rev-vdW-DF2 run on the reaction SiH2I2* → SiH2I* + I* on Si-terminated NbSi2(10-12) precovered with 5.2 I per nm², 1.53 nm² cell (remark: a lower path, on which other bonds change too, may exist) finished: TS Si···I distance (bond cleavage) = 3.07 Å, magnitude of the TS imaginary frequency with the slab atoms held fixed = 11 cm^-1, net charge on the adsorbate at the saddle point (Bader partitioning) = -0.38 e, ZPE correction to the forward barrier = -0.03 eV
rev-vdW-DF2 run on surface reaction SiFI2_ads → SiFI_ads + I_ads on tetragonal MoSi2(110) terminated by both Mo and Si atoms finished: TS Si···I distance (bond cleavage) = 3.80 Å, magnitude of the TS imaginary frequency with the slab atoms held fixed = 33 cm^-1, net charge on the adsorbate at the saddle point (Bader partitioning) = -0.54 e, ZPE correction to the forward barrier = 0.00 eV
rev-vdW-DF2 run on SiICH3* ⟶ SiCH3* + I* on the Si-terminated ZrSi2(021) surface (c < a < b) finished: TS Si···I distance (bond cleavage) = 2.91 Å, magnitude of the TS imaginary frequency with the slab atoms held fixed = 45 cm^-1, net charge on the adsorbate at the saddle point (Bader partitioning) = -0.36 e, ZPE correction to the forward barrier = -0.01 eV